Task: estimate the r²SCAN+rVV10 result for a surface Ir atom (bonded to 9 Ir, and to N and Ti of the adsorbate; 0.2 Å above the adsorbate-free surface's top heavy atom) beside intact adsorbed Ti(NMe2)4 on clean (111) surface of iridium (adsorbed at an areal density of 0.98/nm²).
Answer: d_min(Ir–Ir) 2.70 Å, maximum bond distance r_max(Ir–Ir) 2.84 Å, Ir–N(ads) bond length 2.16 Å and Ir–Ti(ads) bond length 2.74 Å